Simulation summary

formula  case  theory  remark  initial-state contribution to the O 1s binding energy shift from the average over O atoms in the defect-free film [eV]  initial-state O 1s core-level shift (CLS) from the same atom's binding energy in the pristine structure [eV]
amorphous InGaZnO4 with a low mass density of 5.53 g cm⁻³  O atom (bonded to 2 Ga and 1 Zn; 2.72 Å from the defect) at interstitial H (charge -1; as H on metal; nearest metals Zn at 1.6 Å, Zn at 2.0 Å, Zn at 2.6 Å, Ga at 3.1 Å and Ga at 3.2 Å)  r²SCAN  not checked against measurements; a learned potential made the glass; usually not the lowest form at this charge; without the cell's charged background, about 0.2 eV higher per unit of positive charge; with the core hole its sign may differ  -0.51  -0.02
amorphous Ga-Zn oxide (Ga:Zn = 1:1)  O atom (bonded to 1 Ga and 2 Zn; 2.44 Å from the defect) at interstitial H (charge +1; as a hydroxyl; nearest metals Zn at 2.4 Å, Zn at 2.4 Å, Zn at 2.5 Å, Ga at 2.6 Å and Ga at 2.7 Å)  r²SCAN  not checked against measurements; a learned potential made the glass; includes a lasting rearrangement of the glass; without the cell's charged background, about 0.2 eV higher per unit of positive charge; with the core hole its sign may differ  -0.39  0.21